## MgCu4Bi [F-43m], Sn_Bi, 25% Sn doping
PBEsol results
density of states within about 0.4 eV of the Fermi level: 0.296 states/eV per atom